non-polar orthorhombic HfO₂ (space group Pbcn) doped with 12.5 cat.% Al and charge-balanced by oxygen vacancies on 3.12% of oxygen sites, epitaxial constraint: polar phase (001), biaxial strain -2%, orientation of lowest energy for this phase, 1 SQS, Hf₂₈Al₄O₆₂ by r2SCAN+rVV10 -> volume per cation site 35.21 Å³, average biaxial film stress σf (compressive negative) -0.8 GPa
alpha-Al2O3 [R-3c], Zn on Al's site next to Zr on Al's site, charge -1, spin 1/2, about C1 symmetry, nucleus: Zr with 6 O at 1.96 to 2.23 Å, part of the defect and with the most spin by hybrid DFT (HSE06) (remark: hardly checked against measurements for such a metal; the orbital term is left out, and may be large; the isotropic part lacks core polarization) -> ⁹¹Zr anisotropic hyperfine coupling constant b (A∥ = a + 2b) 26.9 MHz
amorphous Ga-Zn oxide (Ga:Zn = 1:5), Zn atom (bonded to 4 O; 3.60 Å from the defect) at an O vacancy (charge 0; the missing O was bonded to 4 Zn; nearest metals Zn at 1.3 Å, Zn at 1.7 Å, Zn at 1.8 Å, Zn at 2.9 Å and Zn at 3.5 Å) by DFT (r2SCAN) (remark: such values missed their lab check; a learned potential made the glass) -> ⁶⁷Zn quadrupole coupling C_Q (eQV_zz/h) 14.6 MHz, quadrupolar asymmetry parameter ηQ 0.49
silicon carbide (SiC) [P6₃mc, hexagonal], oxygen substituting for silicon at a double Shockley-type stacking fault on (0001), (6,2) in Zhdanov notation,, 4H polytype, Zhdanov stacking sequence running towards the silicon face, in the 0 charge state by r2SCAN (VASP) (remark: not checked against measurements) -> stacking-fault segregation energy (site closest to the fault plane, bulk h-site reference, negative if favorable) 0.002 eV, E_seg (lowest-energy site near the SF vs. bulk h site, negative = bound) 0.001 eV
inward diffusive transport of H at the mixed Co–Si termination of CoSi₂(110), weakest-bound atom of a 9.9 atoms/nm² H adlayer (8 per supercell), from its preferred adsorption site to its preferred subsurface site in the top 2.15 Å, others still adsorbed by rev-vdW-DF2 (remark: not checked against measurements; metastable, as a structure with another adatom moved lies lower; rough, as the saddle is mainly a motion of other atoms; the saddle leads to a state with another adatom moved) -> shift in activation energy due to zero-point vibrations -0.04 eV, pre-exponential factor k0 of the rate coefficient at 300 °C 1.1e+13 s⁻¹
the aqueous cleavage of the Si-O bond of Si(CH3)2(OH)-OSi(OH)3 (a cluster model of a low-k organosilicate) by HO2⁻ (keeping its O-O bond), 3 further explicit waters, etchant at 1 mol/L, associative path by ωB97M-V/SMD//B3LYP-D4 (remark: this method missed its lab check) -> Gibbs energy change ΔG for forming the prereaction complex from the separated reactants at 25 °C -19.3 kJ mol⁻¹, Gibbs free energy of the first transition state (Si-O bond formation and H transfer) relative to the separated reactants at 25 °C 39.5 kJ mol⁻¹, ΔGIM relative to the sum of the isolated reactants (adduct intermediate, T = 25 °C) 25.6 kJ mol⁻¹, ΔG(isolated reactants → transition state 2) for cleavage of the Si–O bond at 25 °C 42.7 kJ mol⁻¹, Gibbs energy ΔG of the post-reactive complex relative to the reactants at infinite separation (25 °C) -0.2 kJ mol⁻¹
ScF3(100) at its fivefold site, ligand transfer F* + SiCl(CH3)3 → Cl* + SiF(CH3)3, which hands Cl to a top Sc atom (originally bonded to 5 F), 1.62 nm² cell by r2SCAN+rVV10 -> zero-point vibrational energy correction to the barrier from the adsorbed state -0.01 eV, zero-point energy correction to the transition-state energy, relative to the separated reactants -0.01 eV, zero-point energy correction to the pre-reaction adsorption energy 0 eV, ΔZPE of reaction (separated reactants → separated products) 0.02 eV
Al3Ir [P63/mmc], free-standing 0.92 nm diameter [10-10] nanowire, 32 atoms per repeat, as Al24Ir8 by DFT (r2SCAN) -> N_broken/N_bulk for bonds no longer than 3.06 Å in the ideal cut 25 %, undercoordinated atom fraction (as cut, before relaxation) 75 %
amorphous In-Ga-O with In:Ga = 1:2, O atom (bonded to 3 Ga; 2.59 Å from the defect) at an O vacancy holding one H (charge -1; as H on metal; the missing O was bonded to 1 In and 2 Ga; nearest metals Ga at 1.6 Å, In at 1.7 Å, Ga at 2.1 Å, Ga at 3.2 Å and Ga at 3.8 Å) by DFT (r2SCAN) (remark: such values missed their lab check; a learned potential made the glass; metals trap two of the electrons, and in HSE06 such forms are almost never as stable as charge +1) -> ¹⁷O quadrupole coupling constant (C_Q) 5.24 MHz, quadrupolar asymmetry parameter ηQ 0.24
surface reaction Hf(CH₃O)* + H* → Hf* + CH₃OH* at the Si-terminated HfSi(210) facet (axis convention b < c < a) by r2SCAN+rVV10//rev-vdW-DF2 (remark: the same calculation in rev-vdW-DF2 missed its lab check; the saddle is only one stage's, and another may be higher; the barrier may be too low, as DFT didn't follow the whole path; DFT didn't follow the whole path) -> ΔE‡ from the separately adsorbed reactants 2.52 eV
Ru2Al3 [I4/mmm], Ta migration by the vacancy mechanism, starting from Ta on Ru's site and a vacancy of Ru, whose lowest pair has Ta moved to Al's site by DFT (r2SCAN) (remark: not checked against measurements; the host rearranges differently round the pair and the lone vacancy) -> solute–vacancy binding enthalpy at 0 K (positive when the pair is bound) 0.28 eV
Ru [Fm-3m], in uniaxial strain normal to (100), lateral lattice held by DFT (r2SCAN) (remark: run without spin, though a magnetic state lies lower at the highest stress; past the first instability in r2SCAN) -> interatomic distance for the most elongated Ru–Ru neighbor pair under 27% tensile strain 3.059 Å, interatomic distance for the most elongated Ru–Ru neighbor pair under 30% tensile strain 3.104 Å, interatomic distance for the most elongated Ru–Ru neighbor pair under 33% tensile strain 3.149 Å